| Formula | Symmetry | System | Functional | Remark | Result |
|---|---|---|---|---|---|
| C1 Si6 Sn1 | No. 160 | - | GFN1-xTB (tight binding) | - | minimum optical phonon frequency ω_min at the Γ point (imaginary modes negative) 68.02 cm⁻¹ |
| Hf1 O6 Sr2 Ti1 | No. 87 | - | MACE-MPA-0+D3(BJ) (machine-learned potential) | - | minimum optical phonon frequency ω_min at the Γ point (imaginary modes negative) -37.18 cm⁻¹ |
| omega-Ta | - | - | r2SCAN meta-GGA | - | minimum optical phonon frequency ω_min at the Γ point (imaginary modes negative) -100.9 cm⁻¹ |
| Sb1 Sc1 Se2 Te1 | - | 2D sheet | WC | - | minimum optical phonon frequency ω_min at the Γ point (imaginary modes negative) 55.52 cm⁻¹ |
| In3Ga | Cmmm | at 4 GPa | DFT (PBEsol) | - | minimum optical phonon frequency ω_min at the Γ point (imaginary modes negative) 38.24 cm⁻¹ |
| S1 Se2 Sn3 | No. 71 | - | PET-MAD-S 1.6 (machine-learned potential) | - | minimum optical phonon frequency ω_min at the Γ point (imaginary modes negative) -102.9 cm⁻¹ |
| CrB-type CaSi | - | at 2 gigapascals | DFT (PBEsol) | - | minimum optical phonon frequency ω_min at the Γ point (imaginary modes negative) 157.6 cm⁻¹ |
| Al1 Sb1 Se2 Te1 | - | 2D sheet | DFT (PBEsol) | - | minimum optical phonon frequency ω_min at the Γ point (imaginary modes negative) 36.59 cm⁻¹ |
| H2FeO2 | - | sheet, -1% biaxial strain in its plane | r2SCAN meta-GGA | - | minimum optical phonon frequency ω_min at the Γ point (imaginary modes negative) 234.6 cm⁻¹ |
| CdI2-type MgI2 | P-3m1 | - | PBE+D3 | doubtful | minimum optical phonon frequency ω_min at the Γ point (imaginary modes negative) 63.90 cm⁻¹ |
| Mg2AsCl | P3m1 | +2.4% biaxial strain in the (0001) plane | r²SCAN+D3(BJ) | - | minimum optical phonon frequency ω_min at the Γ point (imaginary modes negative) 71.94 cm⁻¹ |
| CsLiMoS4 | F-43m | - | DFT (PBEsol) | - | minimum optical phonon frequency ω_min at the Γ point (imaginary modes negative) -64.19 cm⁻¹; mean electronic dielectric constant ε_∞ 3.736; zero-frequency electronic refractive index (directional average) 1.933; signed birefringence (n_ε − n_ω) 0.000 |
| Al1 As1 Ga1 Sb1 | No. 25 | at the lattice parameters of GaAlPSb | r2SCAN meta-GGA | - | minimum optical phonon frequency ω_min at the Γ point (imaginary modes negative) 67.60 cm⁻¹ |
| C | - | 2D sheet, uniaxial strain of +1.2% in the sheet plane, transverse to the shortest primitive vector | LCBOP (force field) | - | minimum optical phonon frequency ω_min at the Γ point (imaginary modes negative) 823.7 cm⁻¹ |
| Al3 As4 Ga1 | No. 38 | +2.4% (100) biaxial strain | PET-MAD-S 1.6 (machine-learned potential) | - | minimum optical phonon frequency ω_min at the Γ point (imaginary modes negative) 70.21 cm⁻¹ |
| Br2 In1 K1 | No. 164 | - | PET-MAD-S 1.6 (machine-learned potential) | - | minimum optical phonon frequency ω_min at the Γ point (imaginary modes negative) 30.26 cm⁻¹ |
| Al7 Co1 W4 | No. 44 | - | MACE-MPA-0 (machine-learned potential) | - | minimum optical phonon frequency ω_min at the Γ point (imaginary modes negative) 44.76 cm⁻¹ |
| Ag1 F3 Rb1 | No. 221 | [111] axis strained uniaxially by -0.5% | r2SCAN meta-GGA | - | minimum optical phonon frequency ω_min at the Γ point (imaginary modes negative) 77.56 cm⁻¹ |
| B4 Hf1 Ti1 | No. 191 | [0001] axis strained by +3.6%, remaining dimensions unchanged | DFT (PBEsol) | - | minimum optical phonon frequency ω_min at the Γ point (imaginary modes negative) 210.4 cm⁻¹ |
| ZrHf2C2N | P3m1 | - | MACE-MPA-0 (machine-learned potential) | - | minimum optical phonon frequency ω_min at the Γ point (imaginary modes negative) 100.8 cm⁻¹ |
| O3 Sn1 Zn1 | No. 12 | - | rigid-ion Morse (force field) | - | minimum optical phonon frequency ω_min at the Γ point (imaginary modes negative) 84.67 cm⁻¹ |
| InAl3N4 | Pm | - | DFT (PBE) | - | minimum optical phonon frequency ω_min at the Γ point (imaginary modes negative) 131.7 cm⁻¹; mean electronic dielectric constant ε_∞ 5.291; zero-frequency electronic refractive index (directional average) 2.300 |
| IrCo3GeSi3 | R3 | - | SevenNet-l3i5 (machine-learned potential) | - | minimum optical phonon frequency ω_min at the Γ point (imaginary modes negative) 87.63 cm⁻¹ |
| Al1 Cu1 Ni1 Ti1 | No. 99 | - | EAM (force field) | doubtful: it relaxed to a cell whose proportions differ from the given one's by over 8% | minimum optical phonon frequency ω_min at the Γ point (imaginary modes negative) 121.8 cm⁻¹ |
| Na2Te | Fm-3m | +1.6% uniaxial strain along [111] | DFT (PBE) | - | minimum optical phonon frequency ω_min at the Γ point (imaginary modes negative) 122.9 cm⁻¹; mean electronic dielectric constant ε_∞ 4.330 |
| Zn2SeTe | P3m1 | at 2 GPa | Stillinger-Weber (force field) | - | minimum optical phonon frequency ω_min at the Γ point (imaginary modes negative) 76.54 cm⁻¹ |
| Co3 Cu1 Ni3 Pt1 | No. 115 | - | MACE-MPA-0 (machine-learned potential) | - | minimum optical phonon frequency ω_min at the Γ point (imaginary modes negative) 117.6 cm⁻¹ |
| Si2GeSn | P-4m2 | - | DFT (PBEsol) | - | minimum optical phonon frequency ω_min at the Γ point (imaginary modes negative) 71.28 cm⁻¹ |
| Mg3SeTe2 | I-4m2 | - | SevenNet-0 (machine-learned potential) | - | minimum optical phonon frequency ω_min at the Γ point (imaginary modes negative) 50.76 cm⁻¹ |
| HfNbN2 | P-6m2 | - | PET-OMAD-S (machine-learned potential) | - | minimum optical phonon frequency ω_min at the Γ point (imaginary modes negative) 136.3 cm⁻¹ |
| H3 Y1 | No. 225 | ε_biax = +2.4% in the (001) plane, all other strains zero | DFT (PBEsol) | - | minimum optical phonon frequency ω_min at the Γ point (imaginary modes negative) -265.4 cm⁻¹ |
| tetradymite-type Sb2SeTe2 | - | +0.8% (0001) biaxial strain | PET-OMat-S+D3(BJ) (machine-learned potential) | - | minimum optical phonon frequency ω_min at the Γ point (imaginary modes negative) 43.38 cm⁻¹ |